DFT results

InAs/In0.75Al0.25As on InAs(001) | HSE06 with spin–orbit coupling | electron barrier from the first layer into the second: 0.315 eV | hole barrier from the first layer into the second: 0.059 eV | calculated first layer's gap: 0.300 eV | calculated second layer's gap: 0.674 eV
ZrGe on top of InAlAs2(001) | r2SCAN with HSE06 band edges (remark: this method failed its lab check) | electron barrier: 0.36 eV | hole barrier: 1.00 eV
amorphous Sc2Ti2O7 on GaN | r2SCAN with hybrid band edges (remark: a learned potential made the glass; this method failed a lab check: barrier for electrons) | electron barrier: 0.964 eV
Sb(0001) on CoSi2(111) (fluorite structure) | r2SCAN+rVV10 | work of separation: 0.92 J/m² | work of adhesion (at most twice the metal's surface energy): 0.60 J/m² | contact angle: 0 degrees | spacing: 2.21 Å
BaSiN2(010) [Cmce] with a BP(110) [F-43m] overlayer | r2SCAN+rVV10 | work of separation: 0.70 J/m² | shortest distance across: 3.43 Å | interface dipole: 2.99 eV
Al2O3(100) [C2/m]/ZnCr2O4(100) [Fd-3m] | r2SCAN+rVV10 with HSE06 band edges | valence offset (film less substrate): 0.68 eV | conduction offset (film less substrate): 3.06 eV
NbC(110)/CoAl(110) interface | r2SCAN+rVV10 | work of separation: 3.78 J/m² | work of adhesion (at most twice the metal's surface energy): 3.78 J/m² | contact angle: 66 degrees | spacing: 1.99 Å
Be on top of β-Ga2O3(001) | DFT (r2SCAN) | interface energy: -2.95 J/m²